Q: What does HSE06+D3 give for Si2SSe3 (C2/m) (C2/m order with 50% unlike pairs)?
A: The calculated band gap is 3.20 eV.

Task: estimate the B3LYP result for Ag2MnS4Si (No. 121) (↑↑↓ spin order).
Answer: calculated band gap 2.79 eV

Task: estimate the DFT (LDA) result for Si5Ge3C2 (Cm) (at 6 GPa).
Answer: calculated band gap 0.00 eV

Task: estimate the rev-vdW-DF2 result for N2Sn2TiY3 (No. 156).
Answer: calculated band gap 0.00 eV

Q: What does BEEF-vdW give for CuMnSc2Si4 (No. 38) (-1.2% (001) biaxial strain)?
A: The calculated band gap is 0.00 eV.

Task: estimate the hybrid DFT (HSE06) result for Cl7KMn2 (No. 65) (remark: not the ground state).
Answer: calculated band gap 1.46 eV

Q: What does HSE12s give for Ta5In3 (Cmmm)?
A: The calculated band gap is 0.00 eV.

Q: What does rev-vdW-DF2 give for CI4 (No. 121)?
A: The calculated band gap is 0.66 eV.

Task: estimate the DFT (r2SCAN) result for GaO (P41212).
Answer: calculated band gap 4.06 eV

Q: What does HSEsol give for Xe (No. 69)?
A: The calculated band gap is 7.29 eV.
In experiments on Xe (solid, Fm-3m), the band gap is 9.3 eV (55 K).

Q: What does hybrid DFT (HSE06) give for Ir3Pd (Pmmn) (on the lattice of Co3Pd)?
A: The calculated band gap is 0.00 eV.

Q: What does hybrid DFT (HSE06) give for Cu6LuO8 (No. 225)?
A: The calculated band gap is 0.00 eV.